{"compound": "Zn5Cr2N7", "space_group": "Cc", "system": "(11-1) surface", "method": "r²SCAN", "E_surf [J m⁻²]": 1.2}
{"compound": "NbO5P", "space_group": "Cc, No. 9", "system": "(20-3) slab", "method": "r²SCAN", "E_surf [J m⁻²]": 1.1}
{"compound": "wadsleyite (Mg2O4Si)", "system": "(121) slab", "method": "r²SCAN", "E_surf [J m⁻²]": 1.7}
{"compound": "FeMnSi2", "space_group": "P21, No. 4", "system": "(100) slab", "method": "r²SCAN", "E_surf [J m⁻²]": 1.9}
{"compound": "As4Se3S3", "space_group": "P31m", "system": "(11-20) surface", "method": "r2SCAN+rVV10", "E_surf [J m⁻²]": 0.3}
{"compound": "Hf2Si", "space_group": "I4/mcm, No. 140", "system": "(101) slab", "method": "r²SCAN", "E_surf [J m⁻²]": 2.3}
{"compound": "FeNb2", "space_group": "I4/mmm, No. 139", "system": "(213) slab", "method": "r²SCAN", "E_surf [J m⁻²]": 2.6}
{"compound": "Cu2Ir3S8Ta", "space_group": "I-42m, No. 121", "system": "(112) slab", "method": "r²SCAN", "remark": "may be polar", "E_surf [J m⁻²]": 1.0}